Relaxed structures from a DFT study of a neutral Be atom on Ga's site in clean GaP(110)

They can include metastable forms and reference structures, such as a clean host or a free molecule. Learned potentials proposed many of the starting structures, and made any amorphous part.

A slab (BeGa53H12P54, net moment 1 μB), relaxed in r2SCAN+rVV10 with the first 24 atoms held:
120
Lattice="11.5332 0 0 0 10.8736 0 0 0 30" pbc="T T F"
H 1.922 3.625 6
H 5.767 3.625 6
H 9.611 3.625 6
H 1.922 9.062 6
H 5.767 9.062 6
H 9.611 9.062 6
H 0 0.534 6.114
H 3.844 0.534 6.114
H 7.689 0.534 6.114
H 0 5.97 6.114
H 3.844 5.97 6.114
H 7.689 5.97 6.114
P 0 1.359 7.282
P 3.844 1.359 7.282
P 7.689 1.359 7.282
Ga 1.922 2.718 7.282
Ga 5.767 2.718 7.282
Ga 9.611 2.718 7.282
P 0 6.796 7.282
P 3.844 6.796 7.282
P 7.689 6.796 7.282
Ga 1.922 8.155 7.282
Ga 5.767 8.155 7.282
Ga 9.611 8.155 7.282
P 1.922 4.008 9.223
P 5.766 4.008 9.223
P 9.611 4.009 9.222
Ga 0 5.367 9.167
Ga 3.844 5.367 9.168
Ga 7.689 5.367 9.168
P 1.922 9.445 9.223
P 5.766 9.444 9.223
P 9.611 9.445 9.223
Ga 0 10.804 9.168
Ga 3.845 10.804 9.168
Ga 7.689 10.803 9.166
P 0 1.286 11.103
P 3.845 1.287 11.101
P 7.689 1.287 11.098
Ga 1.922 2.646 11.133
Ga 5.766 2.647 11.133
Ga 9.611 2.646 11.131
P 0 6.724 11.102
P 3.844 6.723 11.103
P 7.689 6.723 11.103
Ga 1.923 8.084 11.133
Ga 5.766 8.082 11.133
Ga 9.611 8.083 11.133
P 1.922 4.006 13.047
P 5.766 4.007 13.049
P 9.612 4.008 13.044
Ga 0.001 5.366 13.03
Ga 3.844 5.365 13.033
Ga 7.688 5.366 13.034
P 1.923 9.445 13.047
P 5.766 9.444 13.046
P 9.611 9.444 13.047
Ga 0 10.803 13.034
Ga 3.845 10.805 13.032
Ga 7.688 10.803 13.025
P 7.688 1.29 14.948
P 0 1.284 14.965
P 3.845 1.287 14.96
Ga 1.922 2.646 14.966
Ga 5.765 2.65 14.969
Ga 9.613 2.646 14.959
P 0.001 6.725 14.957
P 3.844 6.723 14.96
P 7.688 6.723 14.962
Ga 1.923 8.083 14.963
Ga 5.765 8.081 14.962
Ga 9.611 8.081 14.963
P 1.922 4.013 16.88
P 5.765 4.011 16.887
P 9.612 4.019 16.87
Ga 0.004 5.377 16.892
Ga 3.845 5.374 16.897
Ga 7.683 5.373 16.898
P 1.927 9.446 16.879
P 5.765 9.443 16.878
P 9.609 9.443 16.88
Ga 0.001 10.802 16.898
Ga 3.846 10.811 16.894
Ga 7.687 10.801 16.869
P 0.004 1.279 18.829
P 3.846 1.276 18.824
P 7.683 1.296 18.779
Ga 1.93 2.649 18.791
Ga 9.617 2.644 18.767
Ga 5.753 2.662 18.813
P 0.004 6.73 18.822
P 3.848 6.704 18.84
P 7.682 6.701 18.845
Ga 1.934 8.092 18.797
Ga 5.764 8.079 18.79
Ga 9.6 8.08 18.794
P 1.922 4.021 20.725
P 9.619 4.048 20.683
P 1.94 9.48 20.725
P 5.756 9.467 20.72
P 9.606 9.473 20.727
Ga 7.675 10.82 20.727
Ga 3.857 -0.001 20.843
P 5.762 3.939 20.794
Ga 7.645 5.347 20.823
Ga 0.018 5.399 20.794
Ga 3.868 5.351 20.816
Ga 0.006 10.822 20.808
Ga 9.723 2.328 22.223
Be 5.602 2.354 22.203
Ga 1.93 7.72 22.234
Ga 5.765 7.71 22.237
Ga 9.603 7.705 22.231
Ga 1.977 2.272 22.263
P 7.57 1.499 22.498
P 3.936 1.235 22.831
P 0.001 6.59 22.843
P 0.028 1.138 22.875
P 3.845 6.583 22.85
P 7.685 6.578 22.855

A slab (BeGa53H12P54, net moment 1 μB), relaxed in r2SCAN+rVV10 with the first 24 atoms held:
120
Lattice="11.5332 0 0 0 10.8736 0 0 0 30" pbc="T T F"
H 1.922 3.625 6
H 5.767 3.625 6
H 9.611 3.625 6
H 1.922 9.062 6
H 5.767 9.062 6
H 9.611 9.062 6
H 0 0.534 6.114
H 3.844 0.534 6.114
H 7.689 0.534 6.114
H 0 5.97 6.114
H 3.844 5.97 6.114
H 7.689 5.97 6.114
P 0 1.359 7.282
P 3.844 1.359 7.282
P 7.689 1.359 7.282
Ga 1.922 2.718 7.282
Ga 5.767 2.718 7.282
Ga 9.611 2.718 7.282
P 0 6.796 7.282
P 3.844 6.796 7.282
P 7.689 6.796 7.282
Ga 1.922 8.155 7.282
Ga 5.767 8.155 7.282
Ga 9.611 8.155 7.282
P 1.922 4.008 9.222
P 5.766 4.008 9.222
P 9.611 4.009 9.222
Ga 0 5.368 9.169
Ga 3.844 5.368 9.168
Ga 7.689 5.368 9.169
P 1.922 9.446 9.222
P 5.766 9.446 9.222
P 9.611 9.445 9.222
Ga 0 10.805 9.168
Ga 3.844 10.805 9.17
Ga 7.689 10.805 9.168
P 0 1.288 11.101
P 3.844 1.287 11.105
P 7.689 1.288 11.101
Ga 1.922 2.647 11.133
Ga 5.766 2.647 11.134
Ga 9.611 2.648 11.133
P 0.001 6.725 11.101
P 3.844 6.725 11.101
P 7.688 6.725 11.101
Ga 1.922 8.086 11.133
Ga 5.766 8.086 11.133
Ga 9.611 8.085 11.133
P 1.922 4.01 13.044
P 5.766 4.01 13.044
P 9.611 4.011 13.044
Ga 0.001 5.37 13.034
Ga 3.844 5.37 13.034
Ga 7.688 5.37 13.034
P 1.922 9.447 13.045
P 5.767 9.447 13.045
P 9.611 9.445 13.045
Ga 0 10.807 13.035
Ga 3.844 10.807 13.042
Ga 7.689 10.807 13.035
P -0.001 1.294 14.957
P 3.844 1.291 14.967
P 7.69 1.294 14.957
Ga 1.925 2.652 14.965
Ga 5.764 2.651 14.965
Ga 9.611 2.656 14.967
P 0.003 6.727 14.96
P 3.844 6.729 14.957
P 7.686 6.727 14.96
Ga 1.923 8.091 14.968
Ga 5.766 8.091 14.968
Ga 9.611 8.085 14.967
P 1.928 4.011 16.878
P 5.761 4.011 16.878
P 9.611 4.027 16.876
Ga 0.008 5.38 16.902
Ga 3.844 5.38 16.897
Ga 7.68 5.38 16.902
P 1.927 9.459 16.872
P 5.762 9.459 16.872
P 9.611 9.457 16.87
Ga 0.004 10.818 16.897
Ga 3.844 10.836 16.931
Ga 7.684 10.818 16.897
P 0.002 1.296 18.819
P 7.687 1.296 18.819
Ga 1.956 2.63 18.787
Ga 5.733 2.63 18.787
Ga 9.611 2.662 18.786
P 0.012 6.739 18.821
P 3.844 6.732 18.816
P 7.677 6.738 18.821
Ga 1.932 8.129 18.813
Ga 5.757 8.129 18.813
Ga 9.611 8.094 18.784
P 3.844 1.228 18.904
P 1.923 4.042 20.696
P 5.766 4.042 20.696
P 9.611 4.051 20.712
P 9.611 9.491 20.692
P 2.039 9.565 20.684
P 5.65 9.565 20.684
Be 3.845 10.818 20.742
Ga 0.005 5.412 20.808
Ga 3.845 5.408 20.81
Ga 7.684 5.412 20.808
Ga 0.042 10.81 20.788
Ga 7.647 10.81 20.788
Ga 1.909 2.268 22.198
Ga 5.779 2.268 22.198
Ga 9.611 2.285 22.219
Ga 9.611 7.746 22.215
Ga 1.942 7.802 22.177
Ga 5.746 7.802 22.177
P 3.844 1.124 22.594
P 7.695 1.155 22.83
P 11.527 1.155 22.83
P 3.844 6.643 22.82
P 0.024 6.657 22.818
P 7.665 6.657 22.818

A slab (BeGa53H12P54, net moment 0.8 μB), relaxed in r2SCAN+rVV10 with the first 24 atoms held:
120
Lattice="11.5332 0 0 0 10.8736 0 0 0 30" pbc="T T F"
H 1.922 3.625 6
H 5.767 3.625 6
H 9.611 3.625 6
H 1.922 9.062 6
H 5.767 9.062 6
H 9.611 9.062 6
H 0 0.534 6.114
H 3.844 0.534 6.114
H 7.689 0.534 6.114
H 0 5.97 6.114
H 3.844 5.97 6.114
H 7.689 5.97 6.114
P 0 1.359 7.282
P 3.844 1.359 7.282
P 7.689 1.359 7.282
Ga 1.922 2.718 7.282
Ga 5.767 2.718 7.282
Ga 9.611 2.718 7.282
P 0 6.796 7.282
P 3.844 6.796 7.282
P 7.689 6.796 7.282
Ga 1.922 8.155 7.282
Ga 5.767 8.155 7.282
Ga 9.611 8.155 7.282
P 1.922 4.009 9.221
P 5.767 4.007 9.225
P 9.611 4.009 9.221
Ga 0 5.368 9.169
Ga 3.845 5.367 9.169
Ga 7.688 5.367 9.169
P 1.923 9.446 9.221
P 5.767 9.446 9.221
P 9.61 9.446 9.221
Ga 0 10.805 9.169
Ga 3.845 10.806 9.169
Ga 7.688 10.806 9.17
P 0 1.287 11.102
P 3.844 1.29 11.101
P 7.689 1.29 11.102
Ga 1.922 2.65 11.134
Ga 9.611 2.65 11.134
Ga 5.766 2.651 11.144
P 0 6.728 11.099
P 3.845 6.725 11.1
P 7.688 6.725 11.1
Ga 1.923 8.086 11.133
Ga 5.766 8.087 11.132
Ga 9.61 8.086 11.133
P 1.922 4.016 13.042
P 9.611 4.016 13.042
Ga 0 5.377 13.035
Ga 3.848 5.373 13.036
Ga 7.685 5.373 13.036
P 1.926 9.446 13.045
P 5.766 9.449 13.042
P 9.607 9.446 13.045
Ga 0 10.804 13.036
Ga 3.845 10.812 13.038
Ga 7.687 10.812 13.038
P 5.766 4.01 13.058
P 0 1.298 14.952
P 3.85 1.299 14.954
P 7.683 1.299 14.954
Ga 1.927 2.655 14.963
Ga 5.766 2.678 15.009
Ga 9.606 2.655 14.963
P 0 6.741 14.958
P 3.851 6.721 14.965
P 7.681 6.721 14.966
Ga 1.933 8.092 14.972
Ga 5.766 8.092 14.965
Ga 9.599 8.092 14.972
P 1.927 4.027 16.867
P 9.606 4.026 16.866
Ga 3.887 5.345 16.897
Ga 7.646 5.345 16.898
Ga 0 5.379 16.888
P 1.935 9.479 16.867
P 5.766 9.473 16.861
P 9.597 9.479 16.867
Ga 0 10.824 16.892
Ga 3.857 10.862 16.924
Ga 7.676 10.862 16.924
P 5.766 3.937 16.979
P 0 1.309 18.808
P 3.959 1.39 18.797
P 7.574 1.391 18.797
Ga 1.963 2.644 18.771
Ga 9.569 2.644 18.77
Be 5.766 2.67 18.772
P 0 6.741 18.805
P 3.845 6.732 18.801
P 7.687 6.732 18.801
Ga 1.928 8.107 18.769
Ga 5.766 8.106 18.769
Ga 9.605 8.107 18.769
P 5.766 3.994 20.536
Ga 3.855 0.019 20.738
Ga 7.677 0.019 20.738
P 1.925 4.054 20.683
P 9.607 4.054 20.683
P 1.937 9.504 20.682
P 5.766 9.5 20.684
P 9.595 9.504 20.682
Ga -0.001 5.408 20.786
Ga 3.881 5.377 20.773
Ga 7.651 5.377 20.773
Ga -0.001 10.847 20.784
Ga 5.765 2.348 22.148
Ga 1.923 2.31 22.21
Ga 9.609 2.31 22.21
Ga 1.936 7.747 22.197
Ga 5.766 7.749 22.202
Ga 9.595 7.747 22.197
P -0.001 1.182 22.823
P 3.858 1.2 22.799
P 7.673 1.201 22.798
P -0.001 6.638 22.81
P 3.852 6.607 22.805
P 7.68 6.607 22.805

A slab (BeGa53H12P54, net moment 0.6 μB), relaxed in r2SCAN+rVV10 with the first 24 atoms held:
120
Lattice="11.5332 0 0 0 10.8736 0 0 0 30" pbc="T T F"
H 1.922 3.625 6
H 5.767 3.625 6
H 9.611 3.625 6
H 1.922 9.062 6
H 5.767 9.062 6
H 9.611 9.062 6
H 0 0.534 6.114
H 3.844 0.534 6.114
H 7.689 0.534 6.114
H 0 5.97 6.114
H 3.844 5.97 6.114
H 7.689 5.97 6.114
P 0 1.359 7.282
P 3.844 1.359 7.282
P 7.689 1.359 7.282
Ga 1.922 2.718 7.282
Ga 5.767 2.718 7.282
Ga 9.611 2.718 7.282
P 0 6.796 7.282
P 3.844 6.796 7.282
P 7.689 6.796 7.282
Ga 1.922 8.155 7.282
Ga 5.767 8.155 7.282
Ga 9.611 8.155 7.282
P 1.923 4.008 9.221
P 5.766 4.009 9.221
P 9.611 4.011 9.22
Ga 0.001 5.369 9.169
Ga 3.844 5.369 9.168
Ga 7.687 5.369 9.169
P 1.922 9.446 9.221
P 5.766 9.446 9.221
P 9.611 9.444 9.222
Ga 0 10.806 9.169
Ga 3.844 10.808 9.177
Ga 7.689 10.806 9.17
P 0 1.293 11.099
P 3.844 1.286 11.115
P 7.688 1.293 11.099
Ga 1.926 2.651 11.135
Ga 5.762 2.651 11.135
Ga 9.61 2.654 11.134
P 0.003 6.724 11.102
P 3.844 6.726 11.098
P 7.685 6.724 11.102
Ga 1.923 8.09 11.137
Ga 5.764 8.09 11.137
Ga 9.611 8.082 11.135
P 9.611 4.021 13.043
Ga 0.011 5.373 13.041
Ga 3.843 5.374 13.034
Ga 7.677 5.373 13.04
P 1.927 9.453 13.042
P 5.76 9.453 13.041
P 9.61 9.451 13.038
Ga 0.004 10.809 13.032
Ga 7.683 10.809 13.032
P 1.929 4.002 13.051
P 5.759 4.002 13.051
Ga 3.843 10.833 13.079
P 3.843 6.745 14.946
P 0.004 1.298 14.95
P 7.683 1.297 14.95
Ga 1.963 2.618 14.964
Ga 5.723 2.618 14.964
Ga 9.61 2.648 14.953
P 0.013 6.75 14.952
P 7.674 6.75 14.952
Ga 1.933 8.134 14.995
Ga 5.753 8.134 14.995
Ga 9.61 8.093 14.96
P 3.843 1.213 15.063
P 1.923 4.021 16.852
P 5.763 4.021 16.852
P 9.61 4.03 16.853
Ga 0.005 5.386 16.875
Ga 3.843 5.389 16.876
Ga 7.68 5.386 16.875
P 9.609 9.476 16.854
P 2.039 9.553 16.853
P 5.647 9.553 16.853
Ga 0.042 10.798 16.877
Be 3.842 10.825 16.879
Ga 7.643 10.798 16.877
P 3.843 1.217 18.673
Ga 1.962 2.629 18.747
Ga 5.722 2.629 18.747
Ga 1.931 8.144 18.72
Ga 5.753 8.144 18.72
P 0.003 1.299 18.793
P 7.682 1.299 18.793
Ga 9.609 2.66 18.757
P 3.842 6.748 18.795
P 0.011 6.752 18.788
P 7.674 6.752 18.788
Ga 9.609 8.105 18.755
Ga 3.842 0.004 20.714
P 1.927 4.042 20.663
P 5.757 4.042 20.663
P 9.609 4.059 20.672
P 1.925 9.493 20.675
P 5.759 9.493 20.675
P 9.609 9.488 20.685
Ga 0.009 5.412 20.762
Ga 3.842 5.413 20.771
Ga 7.675 5.412 20.762
Ga 0 10.85 20.777
Ga 7.683 10.85 20.776
Ga 1.922 2.309 22.2
Ga 5.76 2.309 22.2
Ga 9.608 2.316 22.203
Ga 9.608 7.735 22.202
Ga 1.922 7.75 22.196
Ga 5.761 7.75 22.196
P 3.842 1.169 22.789
P 7.687 1.187 22.816
P 11.53 1.187 22.816
P 0.003 6.612 22.807
P 3.842 6.618 22.812
P 7.68 6.612 22.807

A slab (BeGa53H12P54, net moment 0.2 μB), relaxed in r2SCAN+rVV10 with the first 24 atoms held:
120
Lattice="11.5332 0 0 0 10.8736 0 0 0 30" pbc="T T F"
H 1.922 3.625 6
H 5.767 3.625 6
H 9.611 3.625 6
H 1.922 9.062 6
H 5.767 9.062 6
H 9.611 9.062 6
H 0 0.534 6.114
H 3.844 0.534 6.114
H 7.689 0.534 6.114
H 0 5.97 6.114
H 3.844 5.97 6.114
H 7.689 5.97 6.114
P 0 1.359 7.282
P 3.844 1.359 7.282
P 7.689 1.359 7.282
Ga 1.922 2.718 7.282
Ga 5.767 2.718 7.282
Ga 9.611 2.718 7.282
P 0 6.796 7.282
P 3.844 6.796 7.282
P 7.689 6.796 7.282
Ga 1.922 8.155 7.282
Ga 5.767 8.155 7.282
Ga 9.611 8.155 7.282
P 1.928 3.999 9.227
P 5.76 3.999 9.227
P 9.611 4.017 9.22
Ga 0.01 5.37 9.172
Ga 3.843 5.369 9.167
Ga 7.677 5.37 9.172
P 1.928 9.449 9.216
P 5.76 9.449 9.216
P 9.611 9.449 9.217
Ga 0.005 10.804 9.167
Ga 3.843 10.832 9.202
Ga 7.682 10.804 9.167
P 0.004 1.293 11.093
P 7.682 1.294 11.092
Ga 1.963 2.614 11.129
Ga 5.72 2.614 11.129
Ga 9.608 2.645 11.121
P 0.013 6.745 11.094
P 3.843 6.74 11.088
P 7.673 6.746 11.094
Ga 9.608 8.088 11.126
P 3.843 1.205 11.2
Ga 1.932 8.131 11.159
Ga 5.75 8.131 11.159
P 1.923 4.011 13.022
P 5.761 4.012 13.022
P 9.608 4.023 13.023
Ga 0.003 5.378 13.012
Ga 3.84 5.379 13.011
Ga 7.677 5.378 13.012
P 2.037 9.544 13.021
P 5.646 9.545 13.02
P 9.608 9.467 13.023
Ga 0.039 10.789 13.012
Be 3.838 10.82 13.015
Ga 7.64 10.79 13.012
P 3.84 1.22 14.81
P 0.001 1.304 14.925
P 7.679 1.304 14.925
Ga 1.959 2.625 14.924
Ga 5.718 2.625 14.924
Ga 9.605 2.655 14.932
P 0.009 6.756 14.922
P 3.84 6.751 14.928
P 7.67 6.756 14.922
Ga 1.927 8.14 14.892
Ga 5.748 8.141 14.892
Ga 9.605 8.099 14.928
P 1.923 4.022 16.827
P 5.753 4.022 16.827
P 9.605 4.04 16.834
Ga 0.004 5.393 16.848
Ga 7.67 5.393 16.847
P 1.922 9.473 16.835
P 5.754 9.473 16.835
P 9.605 9.47 16.841
Ga 3.837 10.855 16.807
Ga 3.837 5.395 16.854
Ga 7.677 10.83 16.856
Ga 11.53 10.83 16.856
Ga 1.918 2.675 18.745
Ga 5.754 2.675 18.744
Ga 9.603 2.678 18.746
Ga 1.915 8.113 18.741
Ga 5.757 8.112 18.741
Ga 9.603 8.104 18.745
P 3.837 1.301 18.769
P 7.681 1.307 18.788
P 11.526 1.307 18.788
P 3.837 6.74 18.789
P 7.678 6.737 18.785
P 11.529 6.737 18.785
P 1.914 4.053 20.678
P 5.757 4.053 20.678
P 9.602 4.055 20.679
P 1.913 9.491 20.674
P 5.759 9.491 20.674
P 9.603 9.488 20.675
Ga 3.836 5.416 20.773
Ga 7.678 5.416 20.771
Ga 11.526 5.416 20.771
Ga 3.836 10.854 20.755
Ga 7.681 10.853 20.769
Ga 11.524 10.853 20.769
Ga 1.913 2.307 22.202
Ga 5.757 2.306 22.202
Ga 9.601 2.308 22.204
Ga 1.913 7.749 22.202
Ga 5.757 7.749 22.202
Ga 9.601 7.746 22.204
P 3.835 1.173 22.806
P 7.68 1.177 22.816
P 11.524 1.177 22.817
P 3.835 6.619 22.817
P 7.678 6.617 22.816
P 11.525 6.617 22.816
